formula  symmetry  case  functional  remark  ²⁹Si Fermi contact term [MHz]  ²⁹Si anisotropic hyperfine parameter b (with A∥ = a + 2b) [MHz]
Si  -  O–H defect pair ($\mathrm{O_{i}}$–$\mathrm{H_{i}}$), charge 0, spin 1/2, about Cs symmetry, nucleus: Si with 4 Si at 2.35 to 2.36 Å, 5.68 Å from the atom with the most spin, mean of 2 alike  HSE06  this charge is never the stable one; probably depends on the cell's size; the isotropic part lacks core polarization  -35.8  -1.36
4H-SiC  P6$_3$mc  interstitial Ti atom, 4H polytype, charge 0, spin 1, about Cs symmetry, nucleus: Si with 4 C at 1.87 to 1.98 Å and 1 Ti at 2.40 Å, 2.4 Å from the atom with the most spin  r2SCAN on HSE06 geometries  the ground state is unsure; the isotropic part lacks core polarization  14.6  -1.13
sinoite (Si$_2$N$_2$O)  -  Sn replacing Si, charge -1, spin 1/2, about C1 symmetry, nucleus: Si with 1 O at 1.61 Å and 3 N at 1.66 to 1.75 Å, 3.07 Å from the atom with the most spin  r2SCAN on HSE06 geometries  this charge is never the stable one; the isotropic part lacks core polarization  5.26  -1.44
β-Si3N4  P63/m  Zr on Si's site, charge -1, spin 1/2, about Cs symmetry, nucleus: Si with 4 N at 1.73 to 1.74 Å, 4.59 Å from the atom with the most spin  PBEsol on HSE06 geometries  the isotropic part lacks core polarization  -61.3  -2.94
quartz (SiO$_2$)  P3$_2$21  Mg–B defect pair ($\mathrm{Mg_{Si}}$–$\mathrm{B_{Si}}$), charge 0, spin 1/2, about C1 symmetry, nucleus: Si with 4 O at 1.60 to 1.61 Å, 3.59 Å from the atom with the most spin  DD-PBE0 on HSE06 geometries  the isotropic part lacks core polarization  0.23  -0.30